DFT results

MACE-MPA-0 (machine-learned potential) predicts that La6As2SbBiP2 [C2/m, No. 12] has an E_form of -1.39 eV per atom.

HSE06 predicts that AgCu2Al2 [P3m1] has an E_form of -0.12 eV per atom.

WC gives Co2CuAl [I4/mmm, No. 139] (remark: doubtful: it includes the strain energy of another functional's geometry) an E_form of -0.13 eV per atom.

PET-MAD-S 1.6 (machine-learned potential) gives Pb2ZnS3 [Cmcm] an E_form of -0.65 eV per atom.

MACE-MPA-0 (machine-learned potential) gives Pd2Te [P6_3/mmc, No. 194] an E_form of -0.27 eV per atom.

PET-OMAD-S (machine-learned potential) predicts that PtGe4S2Se3 [R3m, No. 160] has an E_form of -0.20 eV per atom.

r2SCAN predicts that Na2Ag2ThS4 [C2/m, No. 12] has an E_form of -1.29 eV per atom.

mBEEF predicts that TiSi3C4 [Amm2] has an E_form of -0.22 eV per atom.

LDA predicts that CaInSCl [R3m, No. 160] has an E_form of -1.63 eV per atom.

r2SCAN predicts that BeHgS2 [Cm, No. 8] has an E_form of -0.67 eV per atom.

HSE06 gives Zr2PdAl3 [R-3m] an E_form of -0.78 eV per atom.

optB88-vdW predicts that RuPtAl2 [Pmmm] has an E_form of -0.90 eV per atom.

rev-vdW-DF2 predicts that TiPt3S3Se5 [Pm, No. 6] has an E_form of -0.61 eV per atom.

r2SCAN predicts that MgZnC4N4S4 [I-4] has an E_form of -0.21 eV per atom.

PBEsol gives ordered AlP0.25Sb0.75 [Amm2, No. 38] an E_form of -0.18 eV per atom.

r2SCAN gives In2CuO4 [P4/ncc, No. 130] (remark: not the ground state) an E_form of -1.46 eV per atom.